Simulation summary

rhombohedral IGZO (ZnInGaO₄) (R3m, rhombohedral), substitutional Be on the Zn site (Be_{Zn}), ordered structure, neutral charge state, defect concentration 1×10²⁰ cm⁻³ / HSE06 (partly with r²SCAN force constants) + T-matrix and Boltzmann transport (remark: the same calculation in r2SCAN missed its lab check; the real, disordered material conducts heat much less well) / mean phonon-defect scattering rate from the force-constant change alone (0.5 THz): 0.014 ns⁻¹ / mean phonon-defect scattering rate from the force-constant change alone (1 THz): 0.18 ns⁻¹ / mean phonon-defect scattering rate from the force-constant change alone (1.5 THz): 1.2 ns⁻¹ / mean phonon-defect scattering rate from the force-constant change alone (2 THz): 1.7 ns⁻¹
4H-carborundum (P6₃mc, hexagonal), substitutional Mo on the Si site (Mo_{Si}), 4H polytype, quasi-cubic silicon site, q = +1, 1 unpaired spin, without phonon-carrier scattering, defect density 1e20 cm⁻³ / HSE06 (partly with r²SCAN force constants) + T-matrix and Boltzmann transport (remark: the same calculation in r2SCAN missed its lab check on dopants that give free carriers; the defect's scattering is probably a little low; leaves out scattering by the defect's spin or reorientation; rough, as its electronic state depends on the k-points; the force constants are rough) / mean phonon-defect scattering rate from the force-constant change alone (2 THz): 0.28 ns⁻¹ / mean phonon-defect scattering rate from the force-constant change alone (3 THz): 1.5 ns⁻¹ / mean phonon-defect scattering rate from the force-constant change alone (4 THz): 5.4 ns⁻¹ / mean phonon-defect scattering rate from the force-constant change alone (6 THz): 85 ns⁻¹ / mean phonon-defect scattering rate from the force-constant change alone (8 THz): 120 ns⁻¹ / mean phonon-defect scattering rate from the force-constant change alone (12 THz): 54 ns⁻¹
m-zirconium oxide, substitutional B on the Zr site (B_{Zr}), 1E20 defects/cm3 of charge -1, B shifted off its lattice site (interstitial-like, adjacent vacancy), phonon scattering by carriers not included / HSE06 (partly with r²SCAN force constants) + T-matrix and Boltzmann transport (remark: the same calculation in r2SCAN missed its lab check on dopants that give free carriers; the defect's scattering is probably a little low; the host's anharmonic force constants fit less well than usual) / mean phonon-defect scattering rate from the force-constant change alone (1.5 THz): 8.2 ns⁻¹ / mean phonon-defect scattering rate from the force-constant change alone (2 THz): 32 ns⁻¹
beta-gallia, substitutional K on the Ga site (K_{Ga}), q = -2 defects on Ga(oct) sites at 1E20/cm³, excl. free-carrier scattering / PBEsol (partly with r²SCAN force constants) + T-matrix and Boltzmann transport (remark: the same calculation in r2SCAN missed its lab check on dopants that give free carriers; the defect's scattering is probably a little low; the longest shear waves are probably too slow) / mean phonon-defect scattering rate from the force-constant change alone (1 THz): 1.1 ns⁻¹
diamond-cubic germanium, Te substitutional (Te_{Ge}), defect conc. 1E20/cm³, charge 0 / HSE06 (partly with r²SCAN force constants) + T-matrix and Boltzmann transport (remark: the same calculation in r2SCAN missed its lab check; from a small supercell, whose images affect the defect strongly; the force constants are rough) / mean phonon-defect scattering rate from the force-constant change alone (0.5 THz): 0.076 ns⁻¹ / mean phonon-defect scattering rate from the force-constant change alone (1 THz): 1.4 ns⁻¹ / mean phonon-defect scattering rate from the force-constant change alone (1.5 THz): 10 ns⁻¹ / mean phonon-defect scattering rate from the force-constant change alone (2 THz): 50 ns⁻¹ / mean phonon-defect scattering rate from the force-constant change alone (3 THz): 29 ns⁻¹ / mean phonon-defect scattering rate from the force-constant change alone (4 THz): 14 ns⁻¹
wurtzite gallium mononitride, interstitial Cl atom (Clᵢ), 1×10²⁰ cm⁻³ of defects in the +1 charge state, neglecting phonon-carrier scattering / PBEsol (partly with r²SCAN force constants) + T-matrix and Boltzmann transport (remark: the same calculation in r2SCAN missed its lab check on dopants that give free carriers; the defect's scattering is probably a little low) / mean phonon-defect scattering rate from the force-constant change alone (1 THz): 1.1 ns⁻¹ / mean phonon-defect scattering rate from the force-constant change alone (1.5 THz): 10 ns⁻¹ / mean phonon-defect scattering rate from the force-constant change alone (2 THz): 88 ns⁻¹ / mean phonon-defect scattering rate from the force-constant change alone (3 THz): 49 ns⁻¹ / mean phonon-defect scattering rate from the force-constant change alone (4 THz): 84 ns⁻¹ / mean phonon-defect scattering rate from the force-constant change alone (6 THz): 80 ns⁻¹